{"compound": "triclinic C₂₄H₁₈N₆", "space_group": "P1̄", "method": "PET-OMAD-S+D3(BJ) (machine-learned potential)", "remark": "without LO-TO splitting", "top zone-centre optical mode [1/cm]": 3109}
{"compound": "rhombohedral Y₃AsO₆", "space_group": "R3̄", "method": "DFT-r2SCAN", "polycrystalline shear modulus in the Voigt-Reuss-Hill approximation [GPa]": 59.23, "VRH-averaged elastic modulus E [GPa]": 156.8, "single-crystal elastic constant C11 [GPa]": 243.7, "single-crystal elastic constant C12 [GPa]": 96.10, "single-crystal elastic constant C13 [GPa]": 116.2}